Computed values

[LAK on r2SCAN geometries] a-Ga-Zn-O (cation ratio Ga:Zn = 1:5), Zn atom (bonded to 4 O; 3.66 Å from the defect) at an O vacancy holding one H (charge +1; as H on metal; the missing O was bonded to 1 Ga and 3 Zn; nearest metals Zn at 1.9 Å, Ga at 2.0 Å, Zn at 2.0 Å, Zn at 2.4 Å and Zn at 3.1 Å) (remark: such values missed their lab check; a learned potential made the glass): C_Q (e²qQ/h) of ⁶⁷Zn = 24.7 MHz
[r²SCAN] a-InGaZnO (In:Ga:Zn = 1:3:6), Zn atom (neighbours O at 1.89, 1.95 and 2.02 Å; H at 1.71 Å; nearest metal Zn at 2.86 Å; 1.71 Å from the defect) at interstitial H (charge -1; as H on metal; nearest metals Zn at 1.7 Å, Zn at 1.8 Å, Zn at 1.9 Å, Zn at 2.4 Å and Ga at 3.1 Å) (remark: such values missed their lab check; a learned potential made the glass; usually not the lowest form at this charge; includes a lasting rearrangement of the glass; the sign means little, as η is near 1): C_Q (e²qQ/h) of ⁶⁷Zn = -27.0 MHz, quadrupolar asymmetry = 0.99
[LAK on r2SCAN geometries] amorphous In-Zn oxide (In:Zn = 1:5), Zn atom (bonded to 4 O; 2.86 Å from the defect) at interstitial H (charge +1; as a hydroxyl; nearest metals Zn at 2.2 Å, Zn at 2.3 Å, Zn at 2.5 Å, Zn at 2.8 Å and Zn at 2.9 Å) (remark: such values missed their lab check; a learned potential made the glass): C_Q (e²qQ/h) of ⁶⁷Zn = 17.8 MHz
[LAK on r2SCAN geometries] amorphous InGaZnO4, Zn atom (neighbours O at 1.95, 1.96, 2.04 and 2.10 Å; nearest metal Zn at 2.89 Å; 2.23 Å from the defect) at an O vacancy (charge +2; the missing O was bonded to 1 In, 1 Ga and 2 Zn; nearest metals Zn at 2.2 Å, Zn at 2.4 Å, Ga at 2.5 Å, In at 2.6 Å and Ga at 3.5 Å) (remark: such values missed their lab check; a learned potential made the glass): C_Q (e²qQ/h) of ⁶⁷Zn = 29.7 MHz, quadrupolar asymmetry = 0.77
[r²SCAN] a-InGaZnO (In:Ga:Zn = 1:3:2), Zn atom (bonded to 5 O; 3.26 Å from the defect) at an O vacancy with one H 2.1 Å away (charge -1; as H on metal; the missing O was bonded to 1 In, 1 Ga and 1 Zn; the metals nearest to the vacant site are Zn at 1.5 Å, Ga at 1.6 Å, In at 2.4 Å, Ga at 3.1 Å and Zn at 3.3 Å) (remark: such values missed their lab check; a learned potential made the glass; the structure isn't a minimum in HSE06; metals trap two of the electrons, and in HSE06 such forms are almost never as stable as charge +1): C_Q (e²qQ/h) of ⁶⁷Zn = 18.2 MHz, quadrupolar asymmetry = 0.80
[r²SCAN] a-InGaZnO (In:Ga:Zn = 1:4:1), Zn atom (bonded to 4 O; 2.87 Å from the defect) at interstitial H (charge -1; as H on metal; nearest metals Zn at 1.8 Å, In at 1.9 Å, Ga at 2.9 Å, Zn at 2.9 Å and In at 3.1 Å) (remark: such values missed their lab check; a learned potential made the glass; usually not the lowest form at this charge): C_Q (e²qQ/h) of ⁶⁷Zn = 15.6 MHz, quadrupolar asymmetry = 0.78
[LAK on r2SCAN geometries] amorphous In-Ga-Zn oxide (In:Ga:Zn = 1:1:2), Zn atom (bonded to 4 O; 3.39 Å from the defect) at an O vacancy holding two H (charge 0; as two H on metals; the missing O was bonded to 1 In, 1 Ga and 2 Zn; nearest metals In at 2.1 Å, Zn at 2.1 Å, Zn at 2.1 Å, Ga at 2.5 Å and Zn at 3.4 Å) (remark: such values missed their lab check; a learned potential made the glass): C_Q (e²qQ/h) of ⁶⁷Zn = -27.6 MHz
[HSE06 on r2SCAN geometries] a-In-Zn-O (cation ratio In:Zn = 1:2), Zn atom (bonded to 4 O; 3.94 Å from the defect) at interstitial H (charge +1; as a hydroxyl; nearest metals Zn at 2.2 Å, Zn at 2.5 Å, In at 2.6 Å, In at 2.6 Å and In at 2.8 Å) (remark: such values missed their lab check; a learned potential made the glass): C_Q (e²qQ/h) of ⁶⁷Zn = 14.4 MHz
[LAK on r2SCAN geometries] a-InGaZnO (In:Ga:Zn = 1:1:4), Zn atom (bonded to 4 O; to 5 O without the defect; 3.60 Å from the defect) at interstitial H (charge -1; as H on metal; nearest metals Zn at 1.6 Å, Zn at 1.7 Å, Ga at 3.0 Å, Ga at 3.1 Å and Zn at 3.6 Å) (remark: such values missed their lab check; a learned potential made the glass; usually not the lowest form at this charge): C_Q (e²qQ/h) of ⁶⁷Zn = 23.2 MHz
[LAK on r2SCAN geometries] a-InGaZnO (In:Ga:Zn = 3:1:1), Zn atom (bonded to 4 O at 1.87 to 2.06 Å), pristine, quenched model 5 (remark: such values missed their lab check; a learned potential made the glass): C_Q (e²qQ/h) of ⁶⁷Zn = 30.4 MHz
[LAK on r2SCAN geometries] a-InGaZnO (In:Ga:Zn = 2:1:3), Zn atom (bonded to 5 O; 2.98 Å from the defect) at interstitial H (charge -1; as H on metal; nearest metals Zn at 1.7 Å, Ga at 1.8 Å, In at 2.6 Å, Ga at 3.0 Å and Zn at 3.0 Å) (remark: such values missed their lab check; a learned potential made the glass; usually not the lowest form at this charge): C_Q (e²qQ/h) of ⁶⁷Zn = 12.0 MHz
[r²SCAN] a-InGaZnO (In:Ga:Zn = 5:1:6), Zn atom (bonded to 4 O; 3.78 Å from the defect) at an O vacancy (charge +2; the missing O was bonded to 4 Zn; nearest metals Zn at 2.0 Å, Zn at 2.1 Å, Zn at 2.1 Å, Zn at 2.3 Å and Ga at 3.3 Å) (remark: such values missed their lab check; a learned potential made the glass): C_Q (e²qQ/h) of ⁶⁷Zn = 20.3 MHz, quadrupolar asymmetry = 0.37
[r²SCAN] a-InGaZnO (In:Ga:Zn = 2:1:2), Zn atom (bonded to 3 O and 1 H; to 4 O without the defect; 1.74 Å from the defect) at an O vacancy with one H 3.2 Å away (charge -1; as H on metal; the missing O was bonded to 1 In, 1 Ga and 2 Zn; the metals nearest to the vacant site are Ga at 1.5 Å, In at 1.9 Å, Zn at 2.2 Å, In at 3.0 Å and In at 3.6 Å) (remark: such values missed their lab check; a learned potential made the glass; metals trap two of the electrons, and in HSE06 such forms are almost never as stable as charge +1): C_Q (e²qQ/h) of ⁶⁷Zn = 34.6 MHz, quadrupolar asymmetry = 0.12
[r2SCAN with semicore states] a-Ga-Zn-O (cation ratio Ga:Zn = 1:2), Zn atom (bonded to 4 O at 1.92 to 2.05 Å), pristine, quenched model 6 (remark: such values missed their lab check; a learned potential made the glass): C_Q (e²qQ/h) of ⁶⁷Zn = -16.9 MHz
[LAK on r2SCAN geometries] a-Ga-Zn-O (cation ratio Ga:Zn = 2:1), Zn atom (bonded to 4 O; 3.49 Å from the defect) at an O vacancy holding two H (charge 0; as two H on metals; the missing O was bonded to 3 Ga; nearest metals Ga at 1.8 Å, Ga at 2.1 Å, Ga at 2.2 Å, Zn at 3.4 Å and Ga at 3.5 Å) (remark: such values missed their lab check; a learned potential made the glass): C_Q (e²qQ/h) of ⁶⁷Zn = -15.7 MHz
[LAK on r2SCAN geometries] amorphous Ga-Zn oxide (Ga:Zn = 1:1), Zn atom (bonded to 4 O; 3.91 Å from the defect) at an O vacancy holding two H (charge +2; as one H on metal and a hydroxyl; the missing O was bonded to 2 Ga and 1 Zn; nearest metals Zn at 1.7 Å, Ga at 1.8 Å, Ga at 3.0 Å, Ga at 3.1 Å and Ga at 3.6 Å) (remark: such values missed their lab check; a learned potential made the glass; includes a lasting rearrangement of the glass): C_Q (e²qQ/h) of ⁶⁷Zn = -20.2 MHz